Computed values

r2SCAN+rVV10 run on perovskite HoScO3 (remark: 4f moments left out) finished: net magnetization = 0.00 μB/atom
r²SCAN run on SrAgP (No. 194), (10-12) surface finished: CH4 adsorption energy ΔE_ads in the molecular state from r2SCAN = -0.17 eV
r2SCAN+rVV10 run on Ca3Bi2O (No. 55), (120) surface finished: surface formation energy = 0.66 J/m2
r²SCAN run on CeRu2CP (Cmcm) finished: crystallographic density D_x = 8.47 g cm⁻³, decomposition energy (negative if stable) = -23 meV atom⁻¹, cohesive energy E_c = 6.25 eV/atom, DOS(E_F) = 0.42 per eV per atom